First-principles data

Calculations on a surface O atom (bonded to 2 Hf, and to W of the adsorbate; 0.2 Å below the adsorbate-free surface's top heavy atom) beside reacted WF6 (split into F5H2NW (with NH2 from the slab, on Hf and O) and F (on Hf)) on aminated monoclinic HfO2(001), with 3.8 bridging NH2 and 3.8 bridging OH per nm² (coverage 0.95 per nm²) with PBEsol ΔSCF on r2SCAN+rVV10 geometries (remark: its lab check passed, but had no case like this; the surface is metastable, as it has a lower form; other products may be lower) yield a BE(O 1s) relative to E_vac of the surface prior to adsorption (single-line experimental calibration) of 535.24 eV and an O 1s core-level shift with respect to the substrate line of 0.43 eV.